Computed values

When C17H14CuN3S [P-1] is calculated with r²SCAN+rVV10, the mean Bader charge on nitrogen atoms is -1.26 e, the mean Bader charge on hydrogen atoms is 0.06 e, the mean Bader charge on copper atoms is 0.73 e, the mean Bader charge on carbon atoms is 0.13 e and the mean Bader charge on sulfur atoms is 0.13 e.
When BaCaCu2P2 [P-3m1, no. 164] is calculated with r2SCAN, the mean Bader charge on barium atoms is 1.28 e, the mean Bader charge on calcium atoms is 1.44 e, the mean Bader charge on copper atoms is -0.04 e and the mean Bader charge on phosphorus atoms is -1.32 e.
When Rb2TlMoCl6 [P2_1/m, no. 11] is calculated with r²SCAN+U+rVV10, the mean Bader charge on rubidium atoms is 0.88 e, the mean Bader charge on thallium atoms is 0.76 e, the mean Bader charge on molybdenum atoms is 1.74 e and the mean Bader charge on chlorine atoms is -0.71 e.
When RbNiRhCl6 [P312, no. 149] is calculated with r²SCAN+U+rVV10, the mean Bader charge on rubidium atoms is 0.89 e, the mean Bader charge on nickel atoms is 1.17 e, the mean Bader charge on rhodium atoms is 1.03 e and the mean Bader charge on chlorine atoms is -0.52 e.